{"compound": "Mg3CdTe4", "space_group": "P-43m", "system": "Bi_{Mg}, an ordered alloy", "method": "DD-RSH-CAM", "distance from the Bi atom to its nearest neighbour, Te (charge +2) [Å]": 2.93, "displacement of the Bi atom from the lattice site (charge +2) [Å]": 0.01, "distance from the Bi atom to its nearest neighbour, Te (charge 0) [Å]": 3.00, "displacement of the Bi atom from the lattice site (charge 0) [Å]": 0.78, "distance from the Bi atom to its nearest neighbour, Te (charge -1) [Å]": 3.03, "displacement of the Bi atom from the lattice site (charge -1) [Å]": 1.06}
{"compound": "bare m-HfO2(-111) surface", "system": "F atom (bonded to C, and to Hf of the surface) of intact adsorbed CHF3, coverage 0.76 per nm²", "method": "HSE06 ΔSCF on r2SCAN+rVV10 geometries", "remark": "not checked against measurements", "core-level F 1s binding-energy shift (relative to F bonded to C in gaseous CHF3) [eV]": -0.74}
{"compound": "gaseous Co(acac)(C4H6)⁻", "system": "quartet, anion of: (acetylacetonato)(butadiene)cobalt", "method": "ωB97X-D3(BJ)", "remark": "a ground state's spin is unsure", "zero-point energy [eV]": 5.348}
{"compound": "amorphous InGaZnO4 with 6.9 OH/nm²", "system": "band of the bend of OH bonded to Ga (mixed with the bend of OH bonded to two Zn; one mode per cell) at the reacting site before the step O-H* + O-SiH2(NEt2)* → (O)2SiH2* + HNEt2 (earlier: SiH2(NEt2)2 binds at O-H and loses NEt2 as HNEt2), 1.2 nm² cell", "method": "r2SCAN+rVV10", "remark": "one small patch, and a learned potential made the glass", "share of the named motion in the band [%]": 74}
{"compound": "hexagonal boron nitride", "system": "Mg_{B}-B_{N} pair, at the measured lattice, charge +3", "method": "DFT-r2SCAN", "Bader charge of B (one atom 1.3 Å from the defect's centre) [e]": 2.19, "Bader charge of N (one atom 1.6 Å from the defect's centre) [e]": -2.28, "Bader charge of N (one atom 1.7 Å from the defect's centre) [e]": -2.28, "Bader charge of B (mean over 2 atoms 2.3 Å from the defect's centre) [e]": 1.46, "Bader charge of B (mean over 2 atoms 2.5 Å from the defect's centre) [e]": 2.22, "Bader charge of N (mean over 3 atoms 2.7 Å from the defect's centre) [e]": -2.22}
{"compound": "bare GaN(10-10)", "system": "O atom (in HO2; bonded to O, and to Ga of the surface) of reacted H2O2 (split into HO2 (on Ga) and H (on N)), coverage 1.01 per nm²", "method": "PBEsol ΔSCF on r2SCAN+rVV10 geometries", "remark": "its lab check passed, but had no case like this; other products may be lower; less sure, as electrons probably drifted into a level that the hole pulls down", "core-level O 1s binding energy (from the vacuum level of the adsorbate-free surface, calibrated to one measured line) [eV]": 536.82}
{"compound": "niobium mononitride", "space_group": "P-6m2", "system": "germanium diffusing by the vacancy mechanism, on N's site, paired with a vacancy of N", "method": "RPBE on r2SCAN geometries", "remark": "not checked against measurements; a structure wasn't relaxed in its final electronic state", "solute-vacancy binding energy (positive if they attract) [eV]": 0.34}
{"compound": "amorphous GeSe2", "system": "reaction Se-Se + H2S → Se-SH + H-Se of one molecule with one Se-Se bond, at the bond with the lowest transition state found", "method": "PBE0-D3(BJ) on r2SCAN+rVV10 geometries", "remark": "barely checked against measurements; a learned potential made the glass; probably about 0.2 eV too low, to judge by coupled cluster on molecules; a higher saddle may lie on the way", "activation barrier (from the molecule's lowest state beside the bond) [eV]": 1.31}
{"compound": "bare β-Ga2O3(010)", "system": "band of the antisymmetric Ga-N stretch of N bonded to two C and two Ga (mixed with the skeletal bend at N bonded to two C and two Ga; skeletal bend at Ga bonded to N and three O; one mode per cell) at the reacting site after the step SiMe3(NMe2) → SiMe3* + NMe2*, 1.4 nm² cell", "method": "rev-vdW-DF2", "remark": "such values missed their lab check in r2SCAN+rVV10; the product may have lower forms", "harmonic wavenumber [cm-1]": 485}
{"compound": "amorphous SiO_x network with stoichiometry x = 1.5 (represented by Si44O66)", "system": "one Ar atom, at one cell's lowest site, centred 3.26 Å from the nearest atom of the undisturbed glass, closest contact Ar to O 3.27 Å", "method": "rev-vdW-DF2 on r2SCAN+rVV10 geometries", "remark": "not checked against measurements; the glass is a bond-switching model", "solution energy (from the free gas, negative if bound) [eV]": -0.20}
{"compound": "amorphous SiO2 on amorphous InGaZnO4", "system": "O atom (bonded to 1 Zn at 1.98 Å and 2 In at 2.01 to 2.03 Å; 3.0 Å from the defect's centre; 1.0 Å into the amorphous InGaZnO4 from the interface) at an O vacancy (charge 0; 2.2 Å into the amorphous InGaZnO4 from the interface) in a stack", "method": "PBEsol ΔSCF on HSE06 geometries", "remark": "atoms' shifts narrowly missed their lab check; one small model of the interface", "core-level O 1s binding-energy shift (relative to the same atom without the defect) [eV]": 0.04, "initial-state part of the O 1s shift (relative to the same atom without the defect) [eV]": 0.11, "final-state (screening) part of the O 1s shift (relative to the same atom without the defect) [eV]": -0.07}
{"compound": "gas-phase dissociation CoCp(CO)(thf) → Co(CO)(thf) + Cp", "system": "thf: tetrahydrofuran", "method": "ωB97M-V//ωB97X-D3(BJ)", "remark": "not checked against measurements; a ground state's spin is unsure", "bond dissociation energy at 0 K [eV]": 3.05}
{"compound": "α-cristobalite SiO2(101) with 4.9 Q3 silanols per nm²", "system": "etch step (*O)2(*S)SiF + HF(g) + NH3(g) → (*O)(*S)SiF2 + *OH + NH3(g) (HF breaking the Si-O back bond, with NH3 as the proton's relay; S in place of one of the site's O neighbours), 1.63 nm² cell", "method": "r2SCAN+rVV10", "remark": "not checked against measurements", "reaction energy (from the separated reactants to the separated products) [eV]": -0.01, "reaction energy (from the separated reactants to the separated products, at the best site found) [eV]": -0.34}
{"compound": "gas-phase abstraction Co(Me-amd)2 + CH3 → Co(CH3NC(CH2)NCH3)(Me-amd) + CH4", "system": "Me-amd: N,N'-dimethylacetamidinate", "method": "PBE0-D3(BJ)//ωB97X-D3(BJ)", "remark": "the same calculation in ωB97M-V missed its lab check on transition metals' reaction enthalpies; a ground state's spin is unsure", "reaction enthalpy at 298 K [kJ/mol]": -31.7}
{"compound": "amorphous In-Ga-O with In:Ga = 2:1", "system": "In atom (bonded to 6 O at 2.08 to 2.31 Å), defect-free, quenched sample 5", "method": "DFT-r2SCAN", "remark": "such values missed their lab check, which had only other elements; a learned potential made the glass", "quadrupole coupling C_Q of ¹¹⁵In [MHz]": -258, "field-gradient asymmetry η": 0.54}
{"compound": "elemental silicon", "system": "H_{i}-Ag_{Si} pair, charge 0, spin 1, about C3v symmetry, nucleus: Si with 1 H at 1.49 Å and 3 Si at 2.33 Å, 4.29 Å from the atom with the most spin", "method": "DFT-HSE06", "remark": "not fully relaxed; the isotropic part lacks core polarization", "principal ²⁹Si hyperfine value (smallest in size) [MHz]": 3.70, "principal ²⁹Si hyperfine value (middle in size) [MHz]": 3.70, "principal ²⁹Si hyperfine value (largest in size) [MHz]": 4.55}
{"compound": "W at the Σ7 (321)[-111] symmetric tilt grain boundary in fcc Rh", "system": "most stable site, one solute atom per 0.81 nm²", "method": "DFT-r2SCAN", "shortest W-Rh distance from the solute [Å]": 2.58, "Bader charge of the W solute [e]": 1.18, "Voronoi volume of the W solute [Å³]": 13.3}
{"compound": "EtSH adsorbed on fluorinated MgO(111), with 13.1 bridging F per nm²", "system": "coverage 1.09 per nm², intact", "method": "HSE06-D3//r2SCAN+rVV10", "remark": "not checked against measurements", "adsorption energy (negative if bound) [eV]": -0.38}
{"compound": "amorphous In-Ga-Zn oxide (In:Ga:Zn = 3:2:1)", "system": "Ga atom (with a share of the trapped electrons; neighbours O at 1.88, 1.91 and 1.98 Å; nearest metal In at 2.63 Å; 1.59 Å from the defect) at an O vacancy holding one H (charge -1; as H on metal; the missing O was bonded to 2 In, 1 Ga and 1 Zn; nearest metals Ga at 1.6 Å, In at 2.1 Å, In at 2.2 Å, Zn at 2.9 Å and Zn at 3.0 Å)", "method": "r2SCAN ΔSCF", "remark": "not checked against measurements; a learned potential made the glass; it may ionize in a larger cell; metals trap two of the electrons, and in HSE06 such forms are almost never as stable as charge +1; without the cell's charged background, about 0.2 eV higher per unit of positive charge", "core-level Ga 2p binding-energy shift (relative to its element's mean in the defect-free film) [eV]": -0.72}
{"compound": "HfSiO4", "space_group": "I41/amd", "system": "Y on Hf's site next to interstitial H, in its lowest form at each charge", "method": "DFT-HSE06", "remark": "the pair may not be bound; not checked against measurements", "transition level above valence band (0/-2) [eV]": 5.14, "pressure coefficient of the transition level's height above the valence band (0/-2) [meV/GPa]": 8, "pressure coefficient of the transition level's depth below the conduction band (0/-2) [meV/GPa]": 17}
{"compound": "α-quartz germanium oxide", "space_group": "P3121", "system": "Mg_{i} migration, path: the lowest for long-range travel along one line, charge +2", "method": "DFT-r2SCAN", "remark": "a rival form or path lies close; not checked against measurements", "migration barrier at a hydrostatic volume change of -1.5% [eV]": 0.125, "migration barrier at a hydrostatic volume change of +1.5% [eV]": 0.103, "migration barrier at -2% biaxial strain in the (001) plane [eV]": 0.176, "migration barrier at +2% biaxial strain in the (001) plane [eV]": 0.030, "migration barrier at -1% strain under uniaxial stress along [100] in the most favourable orientation [eV]": 0.119, "migration barrier at +1% strain under uniaxial stress along [100] in the most favourable orientation [eV]": 0.100}
{"compound": "oxidation of Si(OH)3–SnH3 (SiGeSn model cluster) at the Si–Sn bond by CH3COOOH(aq)", "system": "3 further explicit waters, etchant at 1 mol/L, an alternative to the lowest path found, one-step oxidation", "method": "r2SCAN-D4/SMD//B3LYP-D4", "remark": "this method missed its lab check", "Gibbs energy barrier at 25 °C (largest rise from the reactants or any minimum reached first) [kJ/mol]": 60.8}
{"compound": "Si0.5Ge0.5(100)-(2×1) with one F per dimer atom", "system": "etch step (*Ge)GeF3 + F(g) → *Ge• + GeF4(g) (F• breaking the last Ge-Ge back bond; once the site has reacted with 2 F2), 1.22 nm² cell", "method": "HSE06-D3(BJ)//r2SCAN+rVV10", "remark": "this method missed its lab check on barriers; no saddle was found; one random arrangement of the alloy; other bonds change too; semilocal DFT tends to lower or remove radicals' barriers", "overall barrier (largest rise from any state to a later one, desorption included) [eV]": 0.51}
{"compound": "anatase-phase TiO2 in which 2 Ga and 1 Mo replace Ti atoms in a cell of 16 formula units", "system": "lowest arrangement found, stress-free", "method": "r2SCAN+rVV10", "remark": "this method missed its lab check; these methods wrongly put other TiO2 phases below rutile", "energy relative to the rutile phase [meV per formula unit]": 34.0}